Calculated properties

AM05 gives HfO6Sr2Zr (space group P4/mcc) (remark: doubtful: it includes the strain energy of another functional's geometry) a total energy with respect to the I4/m-ordered phase of 0.360 meV/atom. GGA-PBE predicts that O6SnSr2Ti (space group P4/mbm) has a total energy with respect to the I4/m-ordered phase of -1.963 meV/atom.